Calculated properties

We ran HSE06+D3 on ClH2La [No. 12] and found that its a is 6.902 Å, its unit-cell edge length b is 3.986 Å, its c is 10.37 Å, its ρ is 4.214 g/cm³, its avg. NN distance r_NN is 2.473 Å and its average distance from Cl to its 7 nearest neighbors is 2.977 Å.

When W on the Ta site in LaLu2O7Ta [No. 63] (1 of 4 replaced) is calculated with r2SCAN, the a is 7.462 Å, the unit-cell edge length b is 10.44 Å, the c is 7.518 Å, the mean dopant-site bond length (CN = 6) is 1.978 Å and the lattice volume change on a per-atom basis is -0.261 %.

We ran PBEsol on TaWCo6 [Pmm2] and found that its a is 4.054 Å, its unit-cell edge length b is 5.082 Å, its c is 4.439 Å, its ρ is 13.04 g/cm³, its avg. NN distance r_NN is 2.478 Å and its average distance from Ta to its 12 nearest neighbors is 2.553 Å.

We ran r2SCAN on Ag3Ca4Rh [No. 166] and found that its a is 5.115 Å and its c is 24.95 Å.

We ran r2SCAN+D3(BJ) on P on the S site (site 3 of 6) in S6Sn3Te2Ti [No. 156] (1 of 24 replaced) and found that its a is 3.692 Å, its c is 24.35 Å, its mean dopant-site bond length (CN = 3) is 2.573 Å and its lattice volume change on a per-atom basis is -1.109 %.

When Ta on the Ti site in FePtTi2 [No. 123] (1 of 16 replaced) is calculated with r2SCAN, the a is 2.865 Å, the c is 6.893 Å, the mean dopant-site bond length (CN = 13) is 2.780 Å and the lattice volume change on a per-atom basis is 0.496 %.

We ran r2SCAN on Te on the Ag site in AgAlS2 [No. 156] (1 of 9 replaced) and found that its a is 3.528 Å, its c is 7.005 Å, its mean dopant-site bond length (CN = 4) is 2.923 Å and its lattice volume change on a per-atom basis is 2.903 %.

When Mo2NiTi3 [No. 123] is calculated with r2SCAN, the a is 3.125 Å and the c is 9.191 Å.

When CoGe3Ni4Y2 [No. 115] is calculated with r2SCAN, the a is 3.988 Å and the c is 9.729 Å.

We ran r2SCAN on Ba substituting for Rb (site 1 of 2) in Rb2InBiBr6 [R3] (1 in 6) and found that its a is 8.133 Å, its c is 21.30 Å, its mean dopant-site bond length (CN = 6) is 3.271 Å and its lattice volume change on a per-atom basis is 1.157 %.

We ran r2SCAN on F on the O site (next to 5 Ba and 1 La) in Ba4LaO5 [No. 79] (1 of 15 replaced) and found that its a is 8.617 Å, its c is 5.460 Å, its mean dopant-site bond length (CN = 6) is 2.802 Å and its lattice volume change on a per-atom basis is -0.074 %.

We ran r2SCAN on Al3NbRh2 [No. 123] and found that its a is 2.951 Å and its c is 9.888 Å.